DFT results

Formula; Symmetry; System; Theory; Remark; Result
Ga5Zn; Cmmm; -; PBEsol+D3(BJ); -; density of states within about 0.2 eV of the Fermi level 0.346 states/eV per atom
MgPt4Sn2Sr; R-3m; -; WC; -; density of states within about 0.2 eV of the Fermi level 0.355 states/eV per atom
Ru3Ti5; Im-3m; -; vdW-DF; -; "density of states within about 0.2 eV of the Fermi level 1.118 states/eV per atom; largest spin moment on one atom 0.000 μB"
MoB-type BW; -; -0.5% biaxial strain in the (110) plane; PBEsol; -; "density of states within about 0.2 eV of the Fermi level 0.293 states/eV per atom; energy relative to the unstrained cell 1.288 meV/atom; mean in-plane stress, positive in tension -3.951 GPa"
D1a Ni4W; -; -1.5% biaxial strain in the (110) plane; r2SCAN; -; "density of states within about 0.2 eV of the Fermi level 0.832 states/eV per atom; energy relative to the unstrained cell 6.445 meV/atom; mean in-plane stress, positive in tension -6.055 GPa"
Pd4Pt3; R3; -; AM05; -; density of states within about 0.2 eV of the Fermi level 1.975 states/eV per atom
GeP2Zn; R3m; -; HSE06; -; density of states within about 0.2 eV of the Fermi level 0.019 states/eV per atom
AuS2V; R-3m; at 5 GPa; WC; -; "density of states within about 0.2 eV of the Fermi level 0.413 states/eV per atom; mean Fermi velocity 3.902 10⁵ m/s"
Co4Fe3Ni; P-4m2; at 6 GPa; PBEsol; -; "density of states within about 0.2 eV of the Fermi level 1.093 states/eV per atom; spin polarisation near the Fermi level -46.51 %; largest spin moment on one atom 2.452 μB; orbital moment of the most magnetic element 0.050 μB"
Al4Co3Cu; P2/m; -; LAK; -; density of states within about 0.2 eV of the Fermi level 0.478 states/eV per atom
CuMgZr; P4/nmm; -; HSE06; -; "density of states within about 0.2 eV of the Fermi level 0.298 states/eV per atom; shear modulus (Hill average) 48.10 GPa; Young's modulus (Hill average) 117.0 GPa; elastic constant C11 130.9 GPa; elastic constant C12 37.48 GPa; elastic constant C13 45.36 GPa"
Hf2InTe4; P2/m; +3% uniaxial strain along [010], other dimensions held; SCAN+rVV10; -; density of states within about 0.2 eV of the Fermi level 0.424 states/eV per atom
As2S2Te; I4/mmm; on the lattice of Sb2S2Te; r2SCAN+rVV10; -; density of states within about 0.2 eV of the Fermi level 0.416 states/eV per atom
AlMoNb2; Immm; -; LDA; -; "density of states within about 0.2 eV of the Fermi level 0.835 states/eV per atom; mean Fermi velocity 3.120 10⁵ m/s"
AuIr2Zr; P4/mmm; -; r2SCAN; -; "density of states within about 0.2 eV of the Fermi level 0.739 states/eV per atom; mean Fermi velocity 3.403 10⁵ m/s; shear modulus (Hill average) 117.9 GPa; Young's modulus (Hill average) 305.2 GPa; elastic constant C11 362.8 GPa; elastic constant C12 179.7 GPa"
Ga2RuIr; Fm-3m; -; GW (G₀W₀@PBE); -; density of states within about 0.2 eV of the Fermi level 0.384 states/eV per atom
Lu2Pd3Pt3; Pmmm; -; WC; -; density of states within about 0.2 eV of the Fermi level 0.778 states/eV per atom
Ir2LaZn2; I4/mmm; -; r2SCAN; -; "density of states within about 0.2 eV of the Fermi level 0.405 states/eV per atom; shear modulus (Hill average) 29.50 GPa; Young's modulus (Hill average) 82.00 GPa; elastic constant C11 161.9 GPa; elastic constant C12 94.18 GPa; elastic constant C13 106.9 GPa"
HfLi4Zn; F-43m; -; HSE06; -; density of states within about 0.2 eV of the Fermi level 0.239 states/eV per atom
InSe2; P-3m1; -; PBEsol; -; "density of states within about 0.2 eV of the Fermi level 0.586 states/eV per atom; mean Fermi velocity 6.481 10⁵ m/s"
Ag4CoCu3; P3m1; +0.75% biaxial strain in the (10-10) plane; PBEsol; -; "density of states within about 0.2 eV of the Fermi level 0.506 states/eV per atom; spin polarisation near the Fermi level -41.54 %; largest spin moment on one atom 1.778 μB; energy relative to the unstrained cell 0.720 meV/atom; mean in-plane stress, positive in tension 1.362 GPa"
LaRhZn; P-62m; -; PBEsol; -; density of states within about 0.2 eV of the Fermi level 0.500 states/eV per atom
Ga4AsBi3; P-43m; -; r2SCAN; -; density of states within about 0.2 eV of the Fermi level 0.049 states/eV per atom
Cu2GeSTe3Zn; Cm; +2.4% biaxial strain in the (001) plane; r2SCAN; -; "density of states within about 0.2 eV of the Fermi level 0.041 states/eV per atom; energy relative to the unstrained cell 6.203 meV/atom; mean in-plane stress, positive in tension 1.652 GPa"
Hf5C3P2; R-3m; -; vdW-DF-cx; -; density of states within about 0.2 eV of the Fermi level 0.312 states/eV per atom
niccolite (AsNi); -; -1.5% biaxial strain in the (10-10) plane; revTPSS; -; "density of states within about 0.2 eV of the Fermi level 0.541 states/eV per atom; mean Fermi velocity 5.559 10⁵ m/s; energy relative to the unstrained cell 3.239 meV/atom; mean in-plane stress, positive in tension -2.562 GPa"
Ti8W; I4/mmm; on the lattice of V8W; PBEsol; -; "density of states within about 0.2 eV of the Fermi level 1.460 states/eV per atom; elastic constant C11 -200.8 GPa; elastic constant C12 695.3 GPa; elastic constant C13 218.7 GPa; elastic constant C33 283.3 GPa; elastic constant C44 42.67 GPa"
Y2Pd3ZnSi4; P-4m2; +2% biaxial strain in the (001) plane; OFR2; -; "density of states within about 0.2 eV of the Fermi level 0.295 states/eV per atom; energy relative to the unstrained cell 3.768 meV/atom; mean in-plane stress, positive in tension 2.272 GPa"
Pt2Al3; P-3m1; -; rev-vdW-DF2; -; density of states within about 0.2 eV of the Fermi level 0.174 states/eV per atom
Se4Zr5; I4/m; -1% uniaxial strain along [110]; PBEsol; -; "density of states within about 0.2 eV of the Fermi level 0.628 states/eV per atom; energy relative to the unstrained cell 0.627 meV/atom; uniaxial stress, positive in tension -0.897 GPa"
FeSi-type CrSi; -; +3% biaxial strain in the (110) plane, other dimensions held; r2SCAN; doubtful: the average over energy may be far from the value at the Fermi level itself, and can even change the other way; density of states within about 0.2 eV of the Fermi level 1.052 states/eV per atom
AgAl6Cu2Ni; P3m1; -; r2SCAN+rVV10; -; density of states within about 0.2 eV of the Fermi level 0.257 states/eV per atom